methylated a-SiO$_2$ (SiOCH model) with 2.8 Si-CH$_3$ and 1.4 OH per nm², reaction [C2H3O2]* + Ru(acac)3 → acac* + [C2H3O2]Ru(acac)2 (Ru(acac)3 = tris(acetylacetonato)ruthenium) at a full inhibitor layer of acetic acid (bound by AcOH + OH* → C2H3O2* + H2O; 0.7 per nm²), supercell area of 1.45 nm² by r2SCAN+rVV10 (remark: not checked against measurements; a higher saddle may lie on the way; an unconfirmed saddle; crowded by its periodic images; one patch of a glass that a learned potential made; the slab may have a lower form) => activation barrier (from the adsorbed state) 2.39 eV